First-principles data

crystal	space group	method	remark	excess enthalpy over a mechanical mixture of R3m Ga2CO and R3m Al2CO [meV atom⁻¹]
monoclinic Al3C2GaO2	#6	MACE-MPA-0 (machine-learned potential)	doubtful: it includes the strain energy of another functional's geometry	-49.23
monoclinic AlC2Ga3O2	#6	r²SCAN+D3(BJ)	doubtful: it includes the strain energy of another functional's geometry	-34.14